A neutral Se vacancy in a sheet of In2SeS (32-atom cell, from the pure elements) was studied in r2SCAN+D3(BJ)-ATM, where its E_f equals 2.48 eV.